First-principles data

We ran DFT-r2SCAN on FeMoCo16 (C2/m) (remark: doubtful) and found that its formation energy referenced to the I4/mmm phases of FeCo₈ and MoCo₈ is 0.601 meV per atom.